Simulation summary

crystal  space group  functional  formation energy [eV atom⁻¹]
RbKAgBr3  P21/m  r2SCAN+rVV10  -1.44